Ir6NiGa5(001) (Immm), 19.1 Å slab
functional: r2SCAN
remark: doubtful
work function Φ: 5.13 eV

In3Sn(100) (I4/mmm), 9.4 Å slab
functional: optPBE-vdW
work function Φ: 4.09 eV